Computed values

Task: estimate the PBEsol result for a sheet of ordered Hf$_{0.5}$Zr$_{0.5}$S$_{2}$.
Answer: electron affinity 5.28 eV

Task: estimate the r2SCAN result for the (10-10) surface of TiNbC2 (R-3m) (4.5 Å film).
Answer: electronic density of states near the Fermi level (within about 0.2 eV) 0.651 states/eV per atom

Task: estimate the LDA result for SrGaAl2As (P3m1).
Answer: theoretical E$_{gap}$ 0.00 eV

Q: What does MACE-MPA-0 (machine-learned potential) give for Sr substituting for Ca in CaCuO2 (P4/mmm) (1 in 8)?
A: The ΔE$_{sub}$ is 0.35 eV.

Task: estimate the PBE result for the (1 1 0) surface plane of Ag$_{2}$Sr (Imma, #74) (10.3 Å slab).
Answer: E$_{surf}$ 0.69 J m-2

Q: What does PBE give for a substitutional Mg impurity at the Bi site in anti-Th3P4-type Bi$_{3}$La$_{4}$ (with 8.33% magnesium)?
A: The electronic density of states near the Fermi level (within about 0.4 eV) is 1.067 states/eV per atom.

Task: estimate the PBEsol result for the (1 0 0) surface plane of Ni$_{2}$LaGe$_{2}$ (I4/mmm, #139) (6.2 Å slab).
Answer: E$_{vac}$ − E$_{F}$ 3.87 eV

Q: What does r2SCAN+rVV10 give for TiSnS3Se (P3m1)?
A: The theoretical E$_{LUMO}$ − E$_{HOMO}$ is 0.095 eV.

Q: What does optB88-vdW give for the (1 0 0) surface plane of Fe$_{2}$LaGe$_{2}$ (I4/mmm, #139) (10.2 Å slab) (remark: doubtful)?
A: The E$_{vac}$ − E$_{F}$ is 4.22 eV.

Q: What does MACE-MPA-0 (machine-learned potential) give for a substitutional I impurity at the Br site in ordered CsCl$_{0.5}$Br$_{0.5}$ (R$\bar{3}$m, #166) (1/7 substitution)?
A: The ΔE$_{sub}$ is 0.54 eV.

Q: What does PBEsol give for Ta at a substitutional site in body-centered cubic Mo (with 12.5% tantalum) (remark: doubtful: differences from other cells or methods may come from unequal k-meshes, smearings or other settings)?
A: The electronic density of states near the Fermi level (within about 0.4 eV) is 0.548 states/eV per atom.

Q: What does PET-MAD-S 1.6 (machine-learned potential) give for SnSi$_{2}$C$_{3}$ (Imm2, #44) (remark: without LO-TO splitting)?
A: The top zone-centre optical mode is 809 cm⁻¹.

Task: estimate the LDA result for the (0 1 0) surface plane of ordered W$_{0.6}$Mo$_{0.4}$ (Fmmm, #69) (6.7 Å slab) (remark: doubtful: it includes the strain energy of another functional's geometry).
Answer: E$_{surf}$ 3.75 J m-2

Task: estimate the rev-vdW-DF2 result for a sheet of GeSb$_{2}$Se$_{2}$Te$_{2}$ (R3m, #160) (1L).
Answer: ΔE$_{f}$ -0.12 eV/atom

Task: estimate the WC result for Co$_{2}$Fe$_{5}$ (Fmmm, #69) (+1.2% biaxial epitaxial strain on (001), i.e. {110} referred to the cubic parent cell).
Answer: electronic density of states near the Fermi level (within about 0.4 eV) 0.877 states/eV per atom, spin polarisation near the Fermi level -33.50 % and largest on-site spin moment 2.663 μ_B

Q: What does WC give for neutral antisite Ge on the Si sublattice in ordered Sn$_{0.25}$Ge$_{0.25}$Si$_{0.5}$O$_{2}$ (C2/m, #12) (36-atom host supercell)?
A: The theoretical maximum bandgap in the neighbourhood of the Fermi energy is 2.239 eV and the theoretical E$_{LUMO}$ − E$_{HOMO}$ is 2.239 eV.

Task: estimate the PBE result for the (010) surface of Nb2AsP (Imm2) (6.8 Å film).
Answer: E$_{vac}$ − E$_{F}$ 4.31 eV

Task: estimate the PBE result for ordered PbTe$_{0.75}$S$_{0.25}$ (Pm$\bar{3}$m, #221).
Answer: volume per atom 33.6 Å³/atom

Task: estimate the PBE result for a substitutional Pd impurity at the Co site (next to 5 Co, 2 Ge, 3 Ni and 3 Si) in NiCo$_{3}$SiGe (Pm, #6) (with 16.7% palladium).
Answer: length of lattice vector a 5.167 Å, lattice parameter b 3.788 Å, c-axis length 7.199 Å, average distance from the dopant site to its 13 nearest neighbors 2.650 Å and ΔV/V (per-atom volumes) 4.583 %

Q: What does LDA give for a neutral Te vacancy in a sheet of CuTe (32-atom host supercell) (remark: doubtful)?
A: The E$_{vac}$ − E$_{F}$ is 4.77 eV.

Q: What does PBEsol give for a neutral native Si interstitial in Al$_{8}$C$_{3}$Si$_{3}$ (P1, #1) (supercell size: 28 atoms, reference: pure elements)?
A: The formation enthalpy is 0.57 eV.

Task: estimate the PBE result for the (11$\bar{2}$0) surface plane of ordered Mg$_{0.5}$Zn$_{0.5}$O (P3m1, #156) (8.2 Å slab).
Answer: ionization potential (IP) 5.75 eV

Task: estimate the optB88-vdW result for the (10$\bar{1}$0) surface plane of Pt$_{3}$SrBa$_{2}$Sb$_{3}$ (R32, #155) (4.5 Å slab).
Answer: E$_{vac}$ − E$_{F}$ 2.94 eV

Task: estimate the LDA result for the (110) surface of TiAu4 (I4/m) (9.1 Å film).
Answer: E$_{surf}$ 1.67 J m-2

Task: estimate the rigid-ion Morse (force field) result for the (0001) surface of alpha-quartz GeO2 (P3121) (9.6 Å film).
Answer: E$_{surf}$ 1.22 J m-2

Q: What does PBEsol give for the (11-20) surface of HfZr (P-6m2) (4.8 Å film)?
A: The mean NN distance is 2.944 Å, the distance between the top and bottom atomic planes of the slab is 3.014 Å and the minimum interatomic distance is 2.911 Å.

Q: What does PBE give for a sheet of WMoSe4?
A: The ionization potential (IP) is 5.21 eV.

Task: estimate the PBE result for TiVZrHfO$_{8}$ (Cmm2, #35).
Answer: ρ 5.830 g cm⁻³, mean NN distance 1.930 Å, length of lattice vector a 6.592 Å, lattice parameter b 6.766 Å, c-axis length 6.342 Å and average nearest-neighbor distance around Zr (CN = 6) 2.103 Å

As measured, FeB (Pnma) has a work function of 3.6 eV.
Task: estimate the PBEsol result for the (001) surface of FeB (Pnma) (4.0 Å film).
Answer: E$_{vac}$ − E$_{F}$ 4.88 eV

Task: estimate the r2SCAN result for GaCuTe$_{2}$ (R$\bar{3}$m, #166).
Answer: electronic density of states near the Fermi level (within about 0.4 eV) 0.518 states/eV per atom

Q: What does LDA give for the (1 1 0) surface plane of ordered In$_{0.5}$Ga$_{0.5}$ (Pm$\bar{3}$m, #221) (15.0 Å slab) (remark: doubtful: it includes the strain energy of another functional's geometry)?
A: The E$_{surf}$ is 0.49 J m-2.

Q: What does LDA give for SnBaGe$_{2}$ (Cmcm, #63)?
A: The ρ is 6.412 g cm⁻³, the mean NN distance is 2.825 Å, the length of lattice vector a is 6.915 Å, the lattice parameter b is 11.56 Å, the c-axis length is 5.199 Å and the average nearest-neighbor distance around Sn (CN = 10) is 3.158 Å.